Calculated properties

InAl$_{3}$As$_{2}$Bi$_{2}$ (P3m1), constrained to the InAl$_{3}$As$_{2}$Sb$_{2}$ lattice | r²SCAN | nearest-neighbor distance averaged over all atoms 2.569 Å | mean distance d$_{avg}$ of the 4 nearest atoms from the Bi site 2.704 Å
ZrPt2S2Se4 (P3m1) | rev-vdW-DF2 | average volume per atom 21.6 Å^3/atom
SrNbO$_{3}$ (P6$_{3}$mc), P = 15 GPa | WC (remark: doubtful: the k-mesh, or the interpolation on it, may be too coarse) | mean density of states in a window of roughly ±0.2 eV centred on E$_{F}$ 0.132 states/eV per atom
MoFeIrPb (R3m) | GGA-PBEsol | magnetization M 0.00 μ_B/atom
LaF$_{3}$ (P6$_{3}$/mmc) | r²SCAN | threshold energy for strong absorption (10 per micrometer) 7.316 eV | optical reflectivity at a wavelength of 589 nm 6.229 % | index of refraction at 589 nm 1.665 | imaginary part of the refractive index at 589 nm 0.000 | index of refraction at 193 nm 1.892 | imaginary part of the refractive index at 193 nm 0.000; vs experiment: LaF3 (P-3c1): refractive index 1.592 (single crystal, at 1064 nm, 300 K)
C$_{5}$FeO$_{5}$ (C2/c) | r2SCAN+rVV10 | conduction-band effective mass 3.72 m₀
anti-CdI2-type Ti$_{2}$O (P$\bar{3}$m1) | mBEEF | mean density of states in a window of roughly ±0.2 eV centred on E$_{F}$ 0.317 states/eV per atom | average Fermi velocity 4.291 10⁵ m/s
Kr (Fm$\bar{3}$m) | LDA | average volume per atom 37.8 Å^3/atom